Hf2Ti3Pt in R-3m was studied in PET-OMAD-S (machine-learned potential), where its bulk modulus equals 116 GPa. Within SevenNet-0+D3(BJ) (machine-learned potential), β-BaHfP2O8 is found to have a bulk modulus of 70 GPa. Within SevenNet-0 (machine-learned potential), Zr4N2SbS in P-6m2 is found to have a bulk modulus of 142 GPa. Mn7Pd in Im-3m was studied in DFT-HSE06, where its bulk modulus equals 71 GPa.